cubic Ca₃PCl₃ by HSE06 hybrid DFT → calculated band gap 2.78 eV
In5NP2As2 [R3m], at 1 GPa by rVV10 → calculated band gap 0.00 eV
LaRu₂Si₂B [P4/mmm, #123], cell parameters taken from LaRu₂Al₂B by optB88-vdW → calculated band gap 0.00 eV
LiLa₂AuO₂Te₂ [P4̄m2, #115] by HSE06 hybrid DFT → calculated band gap 2.03 eV
fcc Pt, biaxial ε_∥ = +1%, (110) plane by HSE06 hybrid DFT → calculated band gap 0.00 eV [measured: unstrained Pt (Fm-3m): band gap 0 eV (a metal, no gap)]
La₂Cu₂GeSi [P4mm, #99] by optB88-vdW → calculated band gap 0.00 eV
LaPt₂ZnAg [F222, #22] by HSE06 hybrid DFT → calculated band gap 0.00 eV
MgNbI4 [R-3m], on the lattice of MgVI4 by rVV10 → calculated band gap 0.00 eV
MoNiGe [P6̄m2, #187] by DFT (PBEsol) → calculated band gap 0.00 eV
Al₂SeSCl₂ [P1̄, #2] by BEEF-vdW → calculated band gap 3.86 eV
SrCa₂F₆ [P3̄1m, #162] by HISS → calculated band gap 9.98 eV
RbCdP [P4/nmm, #129] by TM → calculated band gap 0.66 eV
Fr2Mn2BrCl5 [Amm2], +1.6% uniaxial strain along [100] by MVS (remark: not the ground state) → calculated band gap 2.89 eV
CsNaTe [P6̄m2, #187] by DFT (PBEsol) → calculated band gap 1.64 eV
Mg2ScSn [P4/mmm], at 4 GPa by HSE06 hybrid DFT → calculated band gap 0.00 eV
Mg₂C₃ [Pnnm, #58], biaxial ε_∥ = -2.4%, (001) plane by HSE06 hybrid DFT → calculated band gap 2.75 eV
Ga₅AlPSb₅ [P3m1, #156] by HISS+SOC (remark: doubtful: so small a gap may close between the k-points) → calculated band gap 0.08 eV
ZnPbHgSnS4 [Pmm2] by MS0 → calculated band gap 0.00 eV
CuO [Pnma, #62] by HSE06+D3(BJ) → calculated band gap 0.00 eV
chalcopyrite MgSiP₂ by HSE06 hybrid DFT → calculated band gap 2.03 eV [measured: band gap 2.03 eV (chalcopyrite)]
SnGeO4 [Cmmm], +3% biaxial strain in the (001) plane, other dimensions held by B1WC → calculated band gap 2.02 eV
trigonal LiNbO₃, biaxial ε_∥ = +0.5%, (0001) plane by MGGAC → calculated band gap 4.15 eV [measured: unstrained LiNbO3 (R3c): band gap 4.0 eV (approximate value)]
MgNbCuNi [F4̄3m, #216], cell parameters taken from MgNbIrNi by LAK → calculated band gap 0.00 eV
Zr₂S [P6₃/mmc, #194], +1.5% [0001] uniaxial strain, lateral dimensions fixed by GFN1-xTB (tight binding) → calculated band gap 0.00 eV
2H-WTe₂ [P6₃/mmc, #194], biaxial ε_∥ = +0.8%, (0001) plane by HSE06 hybrid DFT → calculated band gap 1.23 eV [measured: WTe2 (1T'): band gap 0.06 eV (monolayer, film, epitaxial, approximate, spin-orbit gap, STS and ARPES)]
Hf2W3Pt [R-3m] by HSE06 hybrid DFT → calculated band gap 0.00 eV
CrCuTe4 [P2/m], +1.5% biaxial strain in the (100) plane by HSE06 hybrid DFT → calculated band gap 0.00 eV
CdCo₂O₃ [P3m1, #156] by HSE06 hybrid DFT (remark: not the ground state; doubtful) → calculated band gap 1.12 eV
CdBeZn₂O₄ [I4̄2m, #121] by DFT-LDA → calculated band gap 1.05 eV
BSi₂As [I4̄2d, #122], biaxial ε_∥ = -0.75%, (001) plane by HSE06 hybrid DFT → calculated band gap 0.64 eV
AlB2PAs2 [Imm2], -2% uniaxial strain along [010] by HSE06 hybrid DFT → calculated band gap 1.39 eV
CdGa₂Te₂Se₂ [C2, #5] by HSE06 hybrid DFT → calculated band gap 1.93 eV